According to r²SCAN+rVV10, the reaction P-O + HF → P-F + H-O of one molecule with one P-O bond in PSG with a cation fraction P/(P + Si) of 1/9 (model Si₃₂P₄O₇₄) (at one 1.59 Å bond picked for a low product, with the attacked P bonded to 4 O, and the leaving O to 2 P at an angle of 132° to the bond, with the molecule beside it, before it reacts) (remark: the glass is a bond-switching model) has a distance from the attacked P to the leaving O of 1.58 Å, a distance from the attacked P to the molecule's F of 3.61 Å, a distance from the molecule's F to the transferred H of 0.97 Å and a distance from the leaving O to the transferred H of 3.29 Å.